With MACE-MPA-0+D3(BJ) (machine-learned potential), we obtain for orthorhombic CuAsSe₂ (space group Pnma) (remark: without LO-TO splitting) a highest phonon wavenumber at q = 0 (without LO–TO splitting) of 240 cm⁻¹.